ωB97X-D3(BJ) predicts that the product complex for the gas-phase protonolysis reaction WOF4 + HBr → WOBrF3 + HF (multiplicity = 1) has a H-F distance (bond that the reaction forms) of 0.94 Å and a H-F Mayer bond order (bond that the reaction forms) of 0.91.

ωB97X-D3(BJ) gives the encounter complex of PtF6 and (CH3)2NNH2 in the gas-phase protolysis yielding Pt(CH3N(CH3)NH)F5 and HF (spin triplet) a H-F distance (bond that the reaction forms) of 1.66 Å and a H-F Mayer bond order (bond that the reaction forms) of 0.11.

ωB97X-D3(BJ) predicts that the GaF3···HBr precursor complex on the gas-phase protolysis pathway to GaBrF2 + HF (multiplicity = 1) has a H-F distance (bond that the reaction forms) of 2.61 Å and a H-F Mayer bond order (bond that the reaction forms) of 0.00.